{"formula": "orthorhombic Nb14RhIr", "sg": "Cmmm", "xc": "r2SCAN meta-GGA", "niobium 4d occupation number per atom": 4.2, "mean energy of the filled niobium 4d states measured from the Fermi level [eV]": -1.88, "rhodium 4d occupation number per atom": 8.2, "mean energy of the filled rhodium 4d states measured from the Fermi level [eV]": -3.28, "iridium 5d occupation number per atom": 7.8, "mean energy of the filled iridium 5d states measured from the Fermi level [eV]": -3.63}